r2SCAN+rVV10 predicts that a free-standing (101) film of 4 cation layers cut from anatase (I41/amd) TiO2 (2×1 cell, with 1 × (3 O replaced by 2 N) on each face per 39 Å² cell) (remark: not checked against measurements; these methods wrongly put other TiO2 phases below rutile) has a ΔE vs. bulk rutile (P42/mnm) and free NH3, H2O, 0 K of 893.5 meV per cation and a total energy of the uncleaved crystal relative to that of bulk rutile (space group P42/mnm) of -4.3 meV per cation.